{"formula": "BiFeBr₄", "sg": "No. 126", "xc": "HSE06", "calculated bandgap energy [eV]": 3.0}
{"formula": "Ca₇Cd₄Sb₄Te₅", "sg": "No. 164", "xc": "G0W0 with spin-orbit coupling", "calculated bandgap energy [eV]": 1.4}
{"formula": "Ba₂TiSnO₆", "sg": "No. 225", "xc": "HSE06", "calculated bandgap energy [eV]": 4.6}
{"formula": "Tm₆ZnSb₂", "sg": "No. 189", "xc": "PBEsol", "remark": "4f levels left out", "calculated bandgap energy [eV]": 0.0}